Simulation summary

an NbOI2-type monolayer of NbOCl2, at +2% strain along the metal-oxygen chain axis with the other axis held, in a form with no polar shift, on the polar form's lattice; DFT-r2SCAN (remark: not checked against measurements); energy relative to the polar form: 199.83 meV per 8-atom cell